When anatase TiO2 is calculated with DFT-PBE, the formation enthalpy is -3.03 eV atom⁻¹. Experimentally, TiO2 (I41/amd) has a formation enthalpy of -939.7 kJ/mol (anatase, 298 K).

We ran DFT-PBE on monoclinic C2 Ge2 Si3 Sn1 (Cm, no. 8) and found that its formation enthalpy is 0.23 eV atom⁻¹.

When rhombohedral Co-Cu compound Co2Cu3 (R-3m, no. 166) is calculated with DFT (LDA) (remark: doubtful: it includes the strain energy of another functional's geometry), the formation enthalpy is 0.14 eV atom⁻¹.

We ran DFT-r2SCAN on trigonal potassium sodium tungsten oxide (K3NaW2O6) (P-3, no. 147) and found that its formation enthalpy is -1.93 eV atom⁻¹.

We ran PET-OMat-S (machine-learned potential) on monoclinic Co2 Ge1 Ni2 Si3 (Pm, no. 6) and found that its formation enthalpy is -0.43 eV atom⁻¹.

We ran RPBE on Si3GeN4SeO (P1) (P1 order with 38% unlike pairs) (remark: doubtful: it includes the strain energy of another functional's geometry) and found that its formation enthalpy is -0.84 eV atom⁻¹.

When monoclinic Au1 B4 C4 Li3 (P2/m, no. 10) is calculated with DFT-PBE, the formation enthalpy is -0.23 eV atom⁻¹.

When HfNbSiGe (Pmm2) is calculated with DFT-PBEsol, the formation enthalpy is -0.44 eV atom⁻¹.

When Al2NP (P3m1) is calculated with DFT-r2SCAN (remark: doubtful: it includes the strain energy of another functional's geometry), the formation enthalpy is -0.62 eV atom⁻¹.

We ran SevenNet-l3i5 (machine-learned potential) on hexagonal hafnium vanadium nitride (HfVN2) (P-6m2, no. 187) and found that its formation enthalpy is -1.31 eV atom⁻¹.

When huanzalaite (MgWO4) is calculated with DFT-PBE, the formation enthalpy is -2.45 eV atom⁻¹. In experiments on MgWO4 (P2/c), the formation enthalpy is -1535 kJ/mol (monoclinic, 298 K).

We ran AM05 on GaAlSe3 (C2/m) (remark: doubtful: it includes the strain energy of another functional's geometry) and found that its formation enthalpy is -0.62 eV atom⁻¹.

When tetragonal lead tin titanium oxide (Pb3SnTi2O9) (P4/mmm, no. 123) is calculated with DFT-PBE (remark: doubtful: it includes the strain energy of another functional's geometry), the formation enthalpy is -1.86 eV atom⁻¹.

When tetragonal barium bismuth tantalum oxide (Ba2BiTaO6) (P4/mmm, no. 123) is calculated with RPBE, the formation enthalpy is -2.29 eV atom⁻¹.

When trigonal aluminum indium arsenide (Al5InAs6) (P31m, no. 157) is calculated with PET-OMAD-S (machine-learned potential), the formation enthalpy is -0.39 eV atom⁻¹.

We ran RPBE on monoclinic tantalum vanadium oxide (Ta3VO10) (Cm, no. 8) (remark: doubtful: it includes the strain energy of another functional's geometry) and found that its formation enthalpy is -2.39 eV atom⁻¹.

When PdGe (P63/mmc) (started as wurtzite) is calculated with PET-OMat-S (machine-learned potential), the formation enthalpy is -0.14 eV atom⁻¹.

We ran DFT-PBEsol on hexagonal lead strontium hafnium oxide (PbSrHf2O6) (P-6m2, no. 187) and found that its formation enthalpy is -2.62 eV atom⁻¹.

When ScSe (F-43m) is calculated with PET-MAD-S 1.6 (machine-learned potential) (remark: doubtful: it includes the strain energy of another functional's geometry), the formation enthalpy is -1.41 eV atom⁻¹.

When tetragonal copper gold rhenium oxide (CuAuRe2O8) (I-4, no. 82) is calculated with MACE-MPA-0+D3(BJ) (machine-learned potential), the formation enthalpy is -1.24 eV atom⁻¹.

When double perovskite Ba2FeMoO6 (Fm-3m) is calculated with DFT-r2SCAN, the formation enthalpy is -2.58 eV atom⁻¹.

We ran DFT-r2SCAN on orthorhombic ordered Ta0.5Nb0.5N (Pmm2, no. 25) (ordered Pmm2 structure with 33% unlike-atom pairs) (remark: doubtful: it includes the strain energy of another functional's geometry) and found that its formation enthalpy is -1.37 eV atom⁻¹.

We ran PET-OMAD-S (machine-learned potential) on TiNbN2 (P4/mmm) and found that its formation enthalpy is -1.56 eV atom⁻¹.

We ran r²SCAN+rVV10 on FeCl2 (R-3m) (remark: doubtful: it includes the strain energy of another functional's geometry) and found that its formation enthalpy is -1.11 eV atom⁻¹. Experiment gives it a formation enthalpy of -342.67 kJ/mol (298 K).